DFT results

- hexagonal GaN, defect pair of silicon on the gallium site and zinc on the gallium site, in the q = 0 charge state: r²SCAN Bader charge of N (one atom 1.1 Å from the defect's centre) -1.88 e, Bader charge of N (mean over 2 atoms 2.4 Å from the defect's centre) -1.85 e, Bader charge of N (mean over 2 atoms 2.6 Å from the defect's centre) -1.60 e, Bader charge of Ga (mean over 4 atoms 2.7 Å from the defect's centre) 1.62 e, Bader charge of N (one atom 3.2 Å from the defect's centre) -1.85 e, Bader charge of N (one atom 3.4 Å from the defect's centre) -1.60 e